r2SCAN+rVV10 gives In substituting for Au in AuBaGe (#198) (1 out of 8) an electronic DOS in a window of about ±0.4 eV centered on the Fermi energy of 0.455 states/eV per atom.
LDA predicts that the (11-20) AgLiC2 surface (#187) (3.8 Å slab) has an electron affinity (EA) of 4.0 eV.
PBE0 gives Ga substituting for Si in GeSiN2O (#9) (doped with 25% gallium) a theoretical maximum bandgap in the neighbourhood of the Fermi energy of 3.756 eV, a theoretical energy separation between the highest filled and lowest empty states of 0.000 eV, a net spin magnetisation per cell of 1 μ_B and a highest spin moment of any atom of 0.220 μ_B.
r²SCAN predicts that a neutral S vacancy defect (site 2 of 6) in WTaS3Se (#6) (24-site supercell, all Δμ = 0 relative to the elemental phases) (remark: doubtful: it includes the strain energy of another functional's geometry) has a formation energy E_f of 2.9 eV.
r²SCAN predicts that the (100) surface of CsPb2F5 (I4/mmm) (4.7 Å film) (remark: doubtful: the cells may differ in a second way, such as a distortion that only some of them made, so their differences needn't come from the stated change) has an electron affinity (EA) of 0.8 eV.
r²SCAN gives MgZn4Se5 (I-4) a m_e* of 0.15 m0.
HSE06 gives the (110) FeFr3F6 surface (#225) (13.5 Å slab) a highest spin moment of any atom of 4.269 μ_B.
r²SCAN gives Ta3Mo2 (I4/mmm) an electronic DOS in a window of about ±0.2 eV centered on the Fermi energy of 0.849 states/eV per atom.
r²SCAN gives Zn2MgS3 (#36) a bulk modulus B of 72 GPa.
WC gives La substituting for Ca in Sr2CaCu2 (P4/mbm) (1 in 6) an electronic DOS in a window of about ±0.4 eV centered on the Fermi energy of 0.688 states/eV per atom.
r2SCAN+rVV10 gives Zn substituting for Ni in NiLaP (#194) (1 out of 12) an electronic DOS in a window of about ±0.4 eV centered on the Fermi energy of 0.538 states/eV per atom.
LDA gives the (001) surface of Y2Al3Si2 (C2/m) (19.3 Å film) a WF of 3.7 eV.